{"formula": "monoclinic ZrO2", "case": "Cl–Al defect pair (Cl_O–Al_Zr), charge -1, spin 1/2, on the O site with 3 Zr at a mean 2.09 Å, about C1 symmetry, nucleus: Zr with 7 O at 2.05 to 2.31 Å, 5.65 Å from the atom with the most spin", "xc": "r²SCAN on HSE06 geometries", "net spin on the atom (in its Voronoi cell) [electrons]": 0.009}
{"formula": "wurtzite ZnO", "sg": "No. 186", "case": "vacancy–Na defect pair (v_O–Na_Zn), total magnetization (μB): 1 for q = 0, 0 for q = -1", "xc": "DD-r²SCAN", "remark": "one charge is never the lowest (negative U); such values missed their lab check", "vertical photoionization energy (electron release from charge -1) [eV]": 2.01, "vertical emission energy if radiative (hole capture at charge -1) [eV]": 1.34}
{"formula": "TiAl3", "sg": "I4/mmm", "case": "S trapped at a vacancy of Ti, S next to 3 Ti and 9 Al, one Al atom moved from its own site to a site of Ti", "xc": "PBEsol on rescaled r²SCAN geometries", "remark": "not checked against measurements", "binding energy of interstitial S to the vacancy (positive if they attract, without zero-point energy) [eV]": 2.59, "binding energy of interstitial S to the vacancy (positive if they attract, with zero-point energy from r2SCAN) [eV]": 2.62}
{"formula": "amorphous oxide with a metal composition of In:Ga:Zn = 2:1:3", "case": "In atom (neighbours O at 2.13, 2.19, 2.19, 2.22 and 2.23 Å; H at 1.97 Å; nearest metal Zn at 2.96 Å; 1.97 Å from the defect) at an O vacancy holding one H (charge +1; as H on metal; the missing O was bonded to 4 In; nearest metals In at 2.1 Å, In at 2.2 Å, In at 2.4 Å, In at 2.7 Å and Zn at 3.0 Å)", "xc": "r²SCAN ΔSCF", "remark": "not checked against measurements; a learned potential made the glass; without the cell's charged background, about 0.2 eV higher per unit of positive charge", "core-level In 3d binding-energy shift (relative to its element's mean in the defect-free film) [eV]": -0.24}
{"formula": "CH2C(CH)NCCHN adsorbed on the Co/Si termination of CoSi2(110)", "xc": "optB88-vdW//rev-vdW-DF2", "remark": "the same calculation in rev-vdW-DF2 missed its lab check", "formation energy (against CH4(g), NH3(g) and H2(g)) [eV]": 6.27}
{"formula": "WSi2", "sg": "No. 139", "case": "C bound to the W vacancy, nearest neighbors of C: 5 Si", "xc": "r²SCAN+rVV10 on rescaled r²SCAN geometries", "remark": "not checked against measurements", "binding energy of interstitial C to the vacancy (positive if they attract, without zero-point energy) [eV]": 2.01, "binding energy of interstitial C to the vacancy (positive if they attract, with zero-point energy from r2SCAN) [eV]": 2.02}
{"formula": "gas-phase dissociative ionization e⁻ + BH(iPr)2 → B(iPr)2⁺ + H + 2 e⁻", "xc": "B2GP-PLYP-D3(BJ)//ωB97X-D3(BJ)", "remark": "not checked against measurements", "thermochemical threshold energy at 0 K [eV]": 10.00}
{"formula": "a-InZnO (In:Zn = 5:1)", "case": "In atom (neighbours O at 2.07, 2.14, 2.15, 2.15 and 2.19 Å; nearest metal Zn at 3.02 Å; 2.54 Å from the defect) at an O vacancy (charge +2; the missing O was bonded to 2 In and 1 Zn; nearest metals Zn at 2.1 Å, In at 2.5 Å, In at 2.5 Å, Zn at 2.6 Å and In at 3.4 Å)", "xc": "HSE06 ΔSCF on r²SCAN geometries", "remark": "not checked against measurements; a learned potential made the glass; without the cell's charged background, about 0.2 eV higher per unit of positive charge", "core-level In 3d binding-energy shift (relative to its element's mean in the defect-free film) [eV]": -0.02}